Calculated properties

Task: estimate the r2SCAN+rVV10 with HSE06 band edges result for S on In's site in SrIn2S4 [Fddd] (site 32h at 0.09 0 0.95).
Answer: no. of unpaired e⁻ (charge +3) 0.00, no. of unpaired e⁻ (charge +2) 1, no. of unpaired e⁻ (charge +1) 0.00, no. of unpaired e⁻ (charge 0) 1 and no. of unpaired e⁻ (charge -1) 0.00

Task: estimate the r2SCAN with HSE06 band edges result for a native Br interstitial in K₃B₆O₁₀Br [R3m].
Answer: no. of unpaired e⁻ (charge +1) 0.00, no. of unpaired e⁻ (charge 0) 1 and no. of unpaired e⁻ (charge -1) 0.00

Task: estimate the r2SCAN with HSE06 band edges result for Si vacancy in α-Si3N4 [P31c] (site 6c at 0.08 0.51 0) (remark: further charges may be stable).
Answer: no. of unpaired e⁻ (charge -4) 0.00

Q: What does r2SCAN+rVV10 with HSE06 band edges give for a Sr vacancy in NaCl-type strontium sulfide?
A: The no. of unpaired e⁻ (charge +2) is 0.00, the no. of unpaired e⁻ (charge -1) is 1 and the no. of unpaired e⁻ (charge -2) is 0.00.